Calculated properties

formula, space group, theory, result, measured
TiPt5Ge, No. 123, r2SCAN, density 16.56 g/cm³; cohesive energy 6.04 eV/atom; states at Fermi level 0.185 per eV per atom, -
NaRuO(AsO4), No. 15, r2SCAN, density 4.85 g/cm³; cohesive energy 4.53 eV/atom, -
Si3B4, No. 2, r2SCAN, density 2.32 g/cm³; energy above competing phases 77 meV/atom; cohesive energy 5.49 eV/atom; states at Fermi level 0.22 per eV per atom, -
Ti3O5, P-1, r²SCAN+U, density 4.24 g/cm³; energy above competing phases -16 meV/atom, "Ti3O5 (high-temperature monoclinic (anosovite-like), C2/m): density 4.11 g/cm³ (298 K, X-ray density, metastable at room temperature)"
CaV4CoInSi, No. 63, r2SCAN, density 5.42 g/cm³; energy above competing phases 72 meV/atom; cohesive energy 4.44 eV/atom; states at Fermi level 0.78 per eV per atom, -
CrVTe4, No. 187, r²SCAN+rVV10, density 6.47 g/cm³; energy above competing phases 149 meV/atom; cohesive energy 3.43 eV/atom; states at Fermi level 0.13 per eV per atom, -
BaInAlSi, No. 139, r2SCAN, density 4.21 g/cm³; energy above competing phases 208 meV/atom; cohesive energy 3.44 eV/atom; states at Fermi level 0.48 per eV per atom, -
Ca3MoO6, No. 148, r2SCAN, density 3.76 g/cm³; energy above competing phases -4 meV/atom; cohesive energy 5.83 eV/atom, -